r2SCAN+rVV10 run on MgZrIrIn (F-43m, No. 216) finished: ΔEf = -0.58 eV/atom
HSE06 run on BaYLiS₃ (P2₁/m, No. 11) finished: ΔEf = -2.14 eV/atom
PBEsol run on Co₆BGa₂ (P-62m, No. 189), ferromagnetic finished: ΔEf = -0.15 eV/atom
rev-vdW-DF2 run on YSc2Sn4 (Immm) (remark: doubtful: it includes the strain energy of another functional's geometry) finished: ΔEf = -0.51 eV/atom
SCAN+rVV10 run on Pd₂Sn₃Pb (Pn-3m, No. 224) (remark: doubtful: it includes the strain energy of another functional's geometry) finished: ΔEf = -0.32 eV/atom
LDA run on YZnPb (P6₃/mmc, No. 194) (remark: doubtful: it includes the strain energy of another functional's geometry) finished: ΔEf = -0.53 eV/atom
RPA@r2SCAN run on SbSeCl (P6₃mc, No. 186) finished: ΔEf = -0.53 eV/atom
HSE06 run on La₂Li₃AlSn₄ (P-4m2, No. 115) (remark: doubtful: it includes the strain energy of another functional's geometry) finished: ΔEf = -0.67 eV/atom
PBEsol run on V₆Ga₂C (P4/mmm, No. 123) finished: ΔEf = -0.33 eV/atom
SevenNet-0 (machine-learned potential) run on In₃NbP₂Cl₂ (Fmm2, No. 42) (remark: doubtful: it includes the strain energy of another functional's geometry) finished: ΔEf = -0.35 eV/atom
RPA@r2SCAN run on KHfS2 (R-3m) finished: ΔEf = -1.70 eV/atom
OFR2 run on ScPt₅As (P4/mmm, No. 123) finished: ΔEf = -0.77 eV/atom
r2SCAN+D3(BJ) run on AuSnSb (P-43m, No. 215) (remark: doubtful: it includes the strain energy of another functional's geometry) finished: ΔEf = 0.04 eV/atom
RPA@r2SCAN run on Nb₂CSe₂ (R-3m, No. 166) finished: ΔEf = -0.89 eV/atom
PET-OMat-S (machine-learned potential) run on Cr₈Ru (I4/mmm, No. 139) finished: ΔEf = 0.05 eV/atom
HSE06 run on GaScAl₂N₄ (I-4m2, No. 119) finished: ΔEf = -1.15 eV/atom